Crystal; Symmetry; Case; Functional; Result
tetragonal CuAu5; P4/mmm; -; DFT-r2SCAN; "lattice constant a 2.881 Å; lattice constant c 11.95 Å; density 17.55 g/cm³; mean distance to the nearest neighbour 2.780 Å; shortest distance between two atoms 2.678 Å"
Cu2SiSSe2; Cmc21; In substituting for Si, 1 in 6; DFT-r2SCAN; "lattice constant a 11.49 Å; lattice constant b 6.604 Å; lattice constant c 6.298 Å; mean distance from the doped site to its 4 nearest neighbours 2.520 Å; change in volume per atom 2.198 %"
monoclinic GaIn6Te4Se3; Cm; phosphorus atom occupying a selenium lattice site (site 3 of 3), 1/9 substitution; DFT-PBEsol; "lattice constant a 7.304 Å; lattice constant b 4.206 Å; lattice constant c 24.08 Å; mean distance from the doped site to its 6 nearest neighbours 2.690 Å; change in volume per atom -1.075 %"
orthorhombic Pd2LaGeSb; Cmme; tin atom occupying a germanium lattice site, 1/6 substitution; DFT-r2SCAN; "lattice constant a 6.388 Å; lattice constant b 6.394 Å; lattice constant c 10.46 Å; mean distance from the doped site to its 4 nearest neighbours 2.636 Å; change in volume per atom 1.276 %"
monoclinic Ga5In3P2As6; Cm; bismuth atom occupying an arsenic lattice site (site 2 of 6), 1/18 substitution; DFT-r2SCAN; "lattice constant a 7.106 Å; lattice constant b 4.102 Å; lattice constant c 27.05 Å; mean distance from the doped site to its 4 nearest neighbours 2.672 Å; change in volume per atom 1.475 %"
RhNbO4; -; (001) film, about 13 Å thick (on the ordered crystal's own axes); DFT-PBEsol; "lattice constant a 4.479 Å; lattice constant b 5.686 Å; mean distance to the nearest neighbour 1.930 Å; height between the outermost atoms 12.03 Å"
Pb2Cd2SnS5; R-3m; -; DFT-r2SCAN; "lattice constant a 4.045 Å; lattice constant c 49.80 Å"
tetragonal AlAu; P4/nmm; -; DFT-r2SCAN; "lattice constant a 3.568 Å; lattice constant c 5.263 Å"
MgHf2O5; Cmcm; -; DFT-r2SCAN; "lattice constant a 3.939 Å; lattice constant b 10.26 Å; lattice constant c 10.36 Å; density 7.315 g/cm³; mean distance to the nearest neighbour 2.008 Å; shortest distance between two atoms 1.966 Å"
Li2AuSn2; Fddd; Pt substituting for Au, 1 in 6; DFT-r2SCAN; "lattice constant a 6.453 Å; lattice constant b 6.470 Å; lattice constant c 19.68 Å; mean distance from the doped site to its 8 nearest neighbours 2.680 Å; change in volume per atom -1.003 %"
trigonal Al6In2AsSb7; P3m1; sulfur atom occupying an antimony lattice site (site 6 of 7), 1/28 substitution; DFT-r2SCAN; "lattice constant a 4.375 Å; lattice constant c 28.78 Å; mean distance from the doped site to its 4 nearest neighbours 2.601 Å; change in volume per atom -0.607 %"
rhombohedral FeLiO3; R-3; -; DFT-r2SCAN; "lattice constant a 4.823 Å; lattice constant c 13.77 Å"